amorphous Zn51Sn49 oxide; r²SCAN (remark: a learned potential made the glass); static dielectric constant: 14.018
melt-quenched amorphous IGZO (Zn:Ga:In = 78:15:7); r²SCAN (remark: a learned potential made the glass); static dielectric constant: 11.930
melt-quenched amorphous Hf₂₈.₃Mg₁₂.₁O₄₁.₁N₁₈.₅; r²SCAN (remark: a learned potential made the glass); static dielectric constant: 19.116
amorphous Sb29Ge18S31Te22; r²SCAN (remark: a learned potential made the glass); static dielectric constant: 26.304
melt-quenched amorphous Zr₁₉.₈Y₁₆.₂O₆₄; r²SCAN (remark: a learned potential made the glass); static dielectric constant: 20.503
melt-quenched amorphous Sn₂₁.₁Zn₁₃.₁Ga₄.₂O₆₁.₆; r²SCAN (remark: a learned potential made the glass); static dielectric constant: 13.949
melt-quenched amorphous Zr₂₈.₈Al₅.₅O₆₅.₈; r²SCAN (remark: a learned potential made the glass); static dielectric constant: 20.480
melt-quenched amorphous Ta₁₈.₅Ti₁₁.₈O₆₉.₇; r²SCAN (remark: a learned potential made the glass); static dielectric constant: 22.043